Computed values

Within LDA, ordered Al0.25Ga0.75P0.5As0.5 in #42 is found to have a ΔH_mix relative to Al2PAs (P-4m2) and Ga2PAs (P-4m2) of 2.564 meV per atom.